DFT results

Calculations on GeC (space group Imm2) with r2SCAN+rVV10 yield a formation energy of 1.25 eV per atom.

Calculations on C18H8N4Te2 (space group C2/m) with r2SCAN+D3(BJ)-ATM yield a volume per atom of 11.0 Å^3/atom.

Calculations on hexagonal HgO (+1.5% biaxial strain in the (10-10) plane) with r2SCAN+D3(BJ) yield a computed lowest direct bandgap of 1.593 eV.

With mBEEF, we obtain for SnHfSe2Te2 (space group P3m1) (at 6 GPa) an average DOS within approximately ±0.4 eV of the Fermi level of 0.265 states/eV per atom.

Calculations on PtSn2Se5S (space group Cm) with DFT-LDA (remark: doubtful: it includes the strain energy of another functional's geometry) yield a formation energy of -0.39 eV per atom.

With PET-OMat-S (machine-learned potential), we obtain for CaSrTeO5 (space group P1) a K0 of 86 GPa.

With r2SCAN meta-GGA, we obtain for Zr3ZnIn2 (space group P4/mmm) a formation energy of -0.40 eV per atom.

With HISS+SOC, we obtain for AuCoO2 (space group P63/mmc) (-0.75% uniaxial strain along [0001]) a computed energy band gap of 1.71 eV.

Calculations on PtZn2Al (space group P63/mmc) with optB86b-vdW yield a computed energy band gap of 0.00 eV.

Calculations on NiPtZr3Hf3 (space group R3) with r2SCAN meta-GGA yield a formation energy of -0.30 eV per atom.

Calculations on Tl4Fe5Mn (space group P4/mmm) with DFT (PBEsol) yield a total magnetic moment per atom of 1.31 μB per atom.

Calculations on Zn3Cd2Se3Te2 (space group R3m) (at 1 GPa) with HSE06 hybrid DFT yield a cell parameter a of 4.241 Å, a lattice constant c of 52.45 Å, a D_calc of 5.568 g/cm^3, a ⟨dNN⟩ of 2.565 Å, a shortest bond length from Se to its first coordination sphere of 2.451 Å and a longest Se bond length in the first coordination shell of 2.643 Å.